Computed values

(101)-oriented GaNi$_{2}$Ti$_{2}$ surface in P4$_{2}$/mnm, non-spin-polarized by r²SCAN → surface formation energy 1.91 J/m2
(001)-oriented MoTa$_{11}$Si$_{24}$ surface in C2 by r²SCAN → surface formation energy 2.32 J/m2
(111)-oriented InY$_{3}$O surface in Pm$\bar{3}$m by r²SCAN → surface formation energy 1.05 J/m2
(101)-oriented Cu$_{5}$Er$_{4}$P$_{7}$ surface in I$\bar{4}$2m by r²SCAN → surface formation energy 1.05 J/m2